Calculated properties

[LAK on r2SCAN geometries] InGaZnO4 in a low-density amorphous state at 5.53 g/cm³, O atom (bonded to 3 In and 1 Zn at 2.04 to 2.28 Å), quenched sample no. 4, free of defects (remark: such values missed their lab check; a learned potential made the glass): oxygen-17 quadrupolar coupling C_Q = 3.34 MHz
[HSE06 on r2SCAN geometries (VASP)] gallium(III) phosphide [F-43m], vacancy on the P sublattice at the (110) antiphase domain boundary, slid along the fault plane from the ideal geometry, net charge +1, vs. the equivalent bulk site (remark: not checked against measurements; the reference site may not be converged): segregation energy at a site with 1 phosphorus and 3 gallium neighbours, 1.0 Å from the fault centre = -0.854 eV, segregation energy at a site with 4 gallium neighbours, 2.9 Å from the fault centre = -0.347 eV
[PBEsol on r2SCAN+rVV10 geometries] vacuum-separated ZrO2 (110) slab containing 2 cation planes and constructed from the tetragonal structure (space group P42/nmc), Miller indices referred to a 3.6 × 3.6 × 5.2 Å cell, clean surface, symmetry-constrained (remark: not checked against measurements; keeps its phase only while its symmetry is held): surface energy (mean of both faces) = 2.55 J m-2, total energy relative to the bulk m-phase (P21/c) = 2184.5 meV per cation, abs(E_vac(top face) − E_vac(bottom face)) = 0.00 eV
[LAK on r2SCAN geometries] amorphous In-Ga-Zn oxide (In:Ga:Zn = 10:1:1), O atom (bonded to 3 In and 1 Ga; 3.48 Å from the defect) at an O vacancy (charge 0; the missing O was bonded to 3 In; nearest metals In at 1.9 Å, In at 2.0 Å, In at 2.3 Å, In at 3.5 Å and In at 3.8 Å) (remark: such values missed their lab check; a learned potential made the glass; it may ionize in a larger cell; the sign means little, as η is near 1): oxygen-17 quadrupolar coupling C_Q = -1.71 MHz
[HSE06-D3(BJ)//r2SCAN+rVV10] amorphous Si3N4 with 4.3 × 10¹⁴ F/cm² and 4.3 × 10¹⁴ NH/cm², etch step (*N)2SiF2 + CH3F(g) → (*N)SiF3 + *N(CH3) (CH3F breaking the Si-N back bond; once the site has reacted with 1 HF), reacting Si: initial d(Si-F) = 1.58, 1.58 Å, d(Si-N) = 1.72, 1.74 Å, 1.72 Å bond broken, 1.16 nm² supercell (remark: r2SCAN+rVV10 missed its lab check on barriers; its edge-sharing tetrahedra may be unusually reactive; one patch of a glass that a learned potential made; one site of one small amorphous model; the surface is metastable, as it has a lower form): forward barrier from the adsorbed state = 3.06 eV, ΔE‡ measured from the separated reactants = 2.70 eV, backward activation energy Ea,b = 3.66 eV, overall barrier height (largest energy of any state relative to any preceding state) = 3.06 eV
[CCSD(T) with measured sublimation enthalpies] reaction Ru(cod)(CO)3(g) + 2 H2(g) → Ru(s) + 4 C2H4(g) + 3 CO(g), cod: 1,5-cyclooctadiene: enthalpy of reaction at 298 K = 2.61 eV
[r2SCAN+rVV10] InN(10-10) surface without adsorbates, reaction Al(CH3)3(g) → Al(CH3)2* + CH3* (dissociative adsorption; Al(CH3)2 goes to the N atom and CH3 to the In atom) at two bonded surface atoms (bare In and bare N), in-plane supercell area 1.61 nm²: ΔZPE_ads before reaction = 0.03 eV, zero-point vibrational contribution to the energy of reaction, with the separated reactants as the zero of energy and the product as the final state = 0.06 eV
[scalar-relativistic r2SCAN] Ca–Hg pair (neutral atoms, isolated), lowest of the calculated electronic states: splitting between the two lowest-energy electron configurations found (R = 2.8 Å) = 0.45 eV, splitting between the two lowest-energy electron configurations found (R = 3 Å) = 0.64 eV, splitting between the two lowest-energy electron configurations found (R = 3.25 Å) = 0.84 eV